At the LDA level, monoclinic Ba₄I₅Cl₃ in Pm shows a mean bond length at the Cl site for 12-fold coordination of 3.677 Å and a mean bond length at the I site for 12-fold coordination of 3.790 Å.